Calculated properties

When CoN2Se2 (space group C2/m) is calculated with r²SCAN+rVV10 (remark: elastically unstable), the single-crystal elastic constant C44 is -0.6 GPa, the single-crystal elastic constant C55 is 4.9 GPa, the single-crystal elastic constant C66 is 22.8 GPa, the single-crystal elastic constant C15 is 1.8 GPa, the single-crystal elastic constant C25 is -0.6 GPa and the single-crystal elastic constant C35 is -1.6 GPa.
We ran r²SCAN on HfNb2Fe9 (space group R-3m) and found that its single-crystal elastic constant C11 is 313 GPa, its single-crystal elastic constant C12 is 110 GPa, its single-crystal elastic constant C13 is 94.6 GPa, its single-crystal elastic constant C33 is 298 GPa, its single-crystal elastic constant C44 is 84.6 GPa and its single-crystal elastic constant C14 is 9.9 GPa.